First-principles data

| crystal | symmetry | system | theory | D(E) averaged from about 0.4 eV below to about 0.4 eV above E<sub>F</sub> [states/eV per atom] |
|---|---|---|---|---|
| VNbSb<sub>4</sub> | Cm | W<sub>Nb</sub> center, site fraction 1/6 | r2SCAN | 0.342 |